Task: estimate the HSE result for a neutral Zr antisite on the Ag site (Zr_Ag) (site 1 of 2) in monoclinic K2Ag2ZrS4 (space group #5) (36 atoms per supercell, pure elements as reference) (remark: doubtful: it includes the strain energy of another functional's geometry).
Answer: energy of formation -0.1 eV

Q: What does mBEEF give for a neutral Y vacancy (V_Y) in tetragonal Ca5Mg4Y (space group #123) (40 atoms per supercell, pure elements as reference) (remark: doubtful: it includes the strain energy of another functional's geometry)?
A: The energy of formation is 0.9 eV.